DFT results

[RPBE] Pb at the fcc Al Σ7 (321)[-111] symmetric tilt GB, one solute atom per 1.19 nm² (remark: the same calculation in r2SCAN missed its lab check): segregation energy at the preferred site with respect to the substitutional position in bulk Al (negative = exothermic) = -1.02 eV